Calculated properties

crystal & symmetry & theory & volume [Å³ per atom] \\
\hline
NbScSi & Pnma, no. 62 & r2SCAN & 18.3 \\